{"formula": "NbMo2In9", "sg": "No. 69", "xc": "r²SCAN+D3(BJ)-ATM", "volume per atom [A^3/atom]": 20}